{"compound": "Nb2V2Pt", "space_group": "#10", "system": "superlattice with 1/1 periodicity", "method": "r2SCAN", "V–neighbour distance averaged over the 14 closest atoms [Å]": 2.896, "Nb–neighbour distance averaged over the 14 closest atoms [Å]": 2.905}